HfO₂ in Pca2₁, Ta-Sr pair (Ta_Hf–Sr_Hf), charge 0, spin 1/2, about C1 symmetry, nucleus: Ta with 7 O at 1.85 to 2.27 Å, part of the defect, 3.71 Å from the atom with the most spin by r²SCAN on HSE06 geometries (remark: this charge is never the stable one; the electron may be partly the host's own) -> net unpaired spin inside the atomic Voronoi polyhedron 0.000 electrons
3C-SiC in F-43m, Ga on Si's site, 3C polytype, charge 0, spin 1/2, about C3v symmetry, nucleus: Si with 4 C at 1.88 to 1.89 Å, 3.47 Å from the atom with the most spin, mean of 3 alike by r²SCAN on HSE06 geometries -> net unpaired spin inside the atomic Voronoi polyhedron -0.001 electrons
zircon-type ZrSiO₄, Y-La pair (Y_Zr–La_Zr), charge 0, spin 1, about C1 symmetry, nucleus: Si with 4 O at 1.60 to 1.62 Å, 6.5 Å from the atom with the most spin by r²SCAN on HSE06 geometries (remark: the defect's images may have set the spin's place) -> net unpaired spin inside the atomic Voronoi polyhedron -0.015 electrons
Si, Fe-Au pair (Feᵢ–Au_Si), charge 0, spin 3/2, about Cs symmetry, nucleus: Au with 4 Si at 2.33 to 2.47 Å and 1 Fe at 2.56 Å, part of the defect, 2.56 Å from the atom with the most spin by HSE06 -> net unpaired spin inside the atomic Voronoi polyhedron -0.040 electrons, site-projected net spin of s character (PAW sphere) 0.001 electrons, local p-channel spin population (PAW-sphere projection) -0.013 electrons, Nd↑ − Nd↓ in the atom's PAW sphere -0.027 electrons
ordered Hf₀.₅Zr₀.₅O₂ in Pc, La-La pair (La_Zr–La_Zr), polar orthorhombic phase, Hf and Zr in alternate (001) planes, charge -1, spin 1/2, about C1 symmetry, nucleus: Hf with 7 O at 1.98 to 2.30 Å, 3.97 Å from the atom with the most spin by PBEsol on HSE06 geometries (remark: this charge is never the stable one) -> net unpaired spin inside the atomic Voronoi polyhedron 0.007 electrons
monoclinic ZrO2 in P21/c, Ga on Zr's site next to a vacancy of O, charge -2, spin 1/2, on the O site with 3 Zr at a mean 2.09 Å, about C1 symmetry, nucleus: Zr with 7 O at 2.05 to 2.28 Å, 3.38 Å from the atom with the most spin by r²SCAN on HSE06 geometries -> net unpaired spin inside the atomic Voronoi polyhedron 0.052 electrons
GaP, Hg-on-Ga substitution, charge 0, spin 1/2, about Cs symmetry, nucleus: P with 4 Ga at 2.35 to 2.37 Å, 3.76 Å from the atom with the most spin by DD-PBE0 on HSE06 geometries (remark: probably depends on the cell's size; sensitive to the k-mesh) -> net unpaired spin inside the atomic Voronoi polyhedron 0.027 electrons
hexagonal La₂O₃, O-Hf pair (Oᵢ–Hf_La), charge 0, spin 1/2, about Cs symmetry, nucleus: La with 7 O at 2.37 to 2.72 Å, 2.42 Å from the atom with the most spin by HSE06 (remark: this charge is never the stable one) -> net unpaired spin inside the atomic Voronoi polyhedron 0.015 electrons, site-projected net spin of s character (PAW sphere) 0.002 electrons, local p-channel spin population (PAW-sphere projection) 0.008 electrons, Nd↑ − Nd↓ in the atom's PAW sphere 0.003 electrons, f-projected spin magnetization within the atom's PAW sphere 0.002 electrons
C in Fd-3m, Mo on C's site, charge +1, spin 1/2, about C2v symmetry, nucleus: Mo with 12 C at 1.85 to 2.57 Å, part of the defect and with the most spin by HSE06 -> net unpaired spin inside the atomic Voronoi polyhedron 0.761 electrons, site-projected net spin of s character (PAW sphere) 0.005 electrons, local p-channel spin population (PAW-sphere projection) -0.004 electrons, Nd↑ − Nd↓ in the atom's PAW sphere 0.708 electrons
Ge, substitutional Y, at the measured lattice, charge 0, spin 1/2, about C3v symmetry, nucleus: Ge with 3 Ge at 2.41 to 2.61 Å and 1 Y at 2.69 Å, 3.51 Å from the atom with the most spin, mean of 3 alike by r²SCAN on HSE06 geometries (remark: this charge is never the stable one; probably depends on the cell's size; sensitive to the k-mesh) -> net unpaired spin inside the atomic Voronoi polyhedron 0.056 electrons
Si2N2O in Cmc21, F on O's site next to F on O's site, charge -1, spin 1/2, about Cs symmetry, nucleus: F with 2 Si at 1.91 to 1.92 Å, part of the defect, 1.91 Å from the atom with the most spin by PBEsol on HSE06 geometries (remark: this charge is never the stable one) -> net unpaired spin inside the atomic Voronoi polyhedron 0.085 electrons
hafnon (HfSiO₄), F-B pair (F_O–B_Si), charge -1, spin 1/2, about Cs symmetry, nucleus: Hf with 7 O at 2.09 to 2.32 Å and 1 F at 2.18 Å, 3.39 Å from the atom with the most spin by PBEsol on HSE06 geometries (remark: this charge is never the stable one) -> net unpaired spin inside the atomic Voronoi polyhedron 0.025 electrons